With r²SCAN+rVV10, we obtain for Ag<sub>2</sub>Cs<sub>2</sub>Cu<sub>2</sub>TaTe<sub>8</sub>V (P2<sub>1</sub>) (temperature: 300) a lattice thermal conductivity in its best direction at 300 K by the Boltzmann equation in r2SCAN of 0.45 W/(m K), a mean lattice thermal conductivity with one isotope of each element at 300 K by the Boltzmann equation in r2SCAN of 0.37 W/(m K), a share of the heat-carrying phonons' scattering that is by four-phonon collisions at 300 K by the Boltzmann equation in r2SCAN of 15.7 %, a free path beyond which half of the heat is carried at 300 K by the Boltzmann equation in r2SCAN of 13.8 nm, a lattice thermal conductivity along a at 300 K by the Boltzmann equation in r2SCAN of 0.23 W/(m K) and a lattice thermal conductivity along b at 300 K by the Boltzmann equation in r2SCAN of 0.45 W/(m K).